First-principles data

At the hybrid DFT (HSE06) level, Pd3W in I4/mmm, #139 (+2% strain applied along the [110] axis) shows a calculated band gap E_g of 0.00 eV.
According to DFT (r2SCAN), ScSr2PO6 in Fm-3m, #225 has a calculated band gap E_g of 4.34 eV.
At the evGW0@r²SCAN level, Zn5Se3STe in Cm, #8 (under biaxial strain of +2% in the (001) plane, other dimensions fixed) shows a calculated band gap E_g of 2.32 eV.
According to DFT (r2SCAN), Ag2Ba2SeTeH2 in P4mm, #99 (keeping the Ba2Ag2SeTeF2 lattice) has a calculated band gap E_g of 1.88 eV.
According to HISS+SOC, InKS in P2_1/m, #11 has a calculated band gap E_g of 1.62 eV.
According to DFT (LDA), Zn5Se4Te in R3m has a calculated band gap E_g of 0.40 eV.
At the PBE0 level, Al5InN4As2 in R3, #146 shows a calculated band gap E_g of 2.09 eV.
According to DFT (LDA), Sn2Ni in Fm-3m, #225 has a calculated band gap E_g of 0.00 eV.
According to DFT (LDA), hcp zinc (starting from hexagonal close packing) has a calculated band gap E_g of 0.00 eV. In the lab, it shows a band gap of 0 eV (a metal, no gap).
According to optB88-vdW, cristobalite-like GeSe2 in I-42d has a calculated band gap E_g of 1.19 eV. As measured, GeSe2 (amorphous) has an optical gap of 2.25 eV.
At the HSE03+SOC level, LuFrO2 in P6_3/mmc, #194 shows a calculated band gap E_g of 3.53 eV.
According to hybrid DFT (HSE06), ZrMg3 in P-6m2, #187 has a calculated band gap E_g of 0.00 eV.